Calculated properties

a Si dangling bond (backed by three Si) near the interface of HfO2 on Si(001), 0.7 Å into the Si from interface 2, the lower (001) face of Si against HfO2, total charge 0, reaction: Si-H → H in one of that atom's back bonds; HISS (remark: one path at one site in one model; the same calculation in HSE06 missed its lab check); forward barrier height: 1.43 eV
a Ga dangling bond (backed by two As and one O) near the interface of Al2O3 on cation-terminated In0.5Ga0.5As(001), 0.5 Å into the In0.5Ga0.5As from interface 1, the upper cation-terminated (001) face of In0.5Ga0.5As against Al2O3, total charge 0, reaction: Ga• + HF → Ga-F + H; r2SCAN+rVV10 (remark: one path at one site in one model; the released atom ends up bonded, not free; an end point may not be fully relaxed; more than one step, with one saddle converged; the path dips below its start; the reactants have a lower arrangement; not checked against measurements); forward barrier height: 0.62 eV